Computed values

crystal; case; functional; remark; work function Φ [eV]
Co2AsTe2; two-dimensional structure, two layers, turned 180°, Te over Te; r2SCAN+rVV10; -; 4.8
ordered Sn0.5Ge0.5Te; two-dimensional structure, two layers, parallel, Sn over a deeper Te; mTASK; doubtful; 4.7
TaSe2; sheet; HSE06+D3(BJ); -; 4.7
TaNbCSe2; two-dimensional structure; r2SCAN+rVV10; doubtful; 5.2
SnAsSe3; two-dimensional structure, two layers, turned 180°, Se over a deeper Se; LDA; -; 5.3
GeSb2Se4; two-dimensional structure, two layers, parallel, Se over Se; MS2; doubtful: the k-mesh, or the interpolation on it, may be too coarse; 5.6
Mn2SSe2; two-dimensional structure; HSE06; -; 5.9
CoSe; sheet, two layers, turned 180°, Se over Co; LDA; -; 4.4
ZnSnO3; sheet; r2SCAN+D3(BJ); doubtful; 5.4
MnSeTe; two-dimensional structure, two layers, parallel, Se over Se; r2SCAN+rVV10+SOC; doubtful; 4.8
Ni2AsSe2; two-dimensional structure, two layers, parallel, Se over Se; vdW-DF; -; 5.3
InSb2Te4; sheet, two layers, turned 180°, Te over a deeper Te; optPBE-vdW; -; 4.9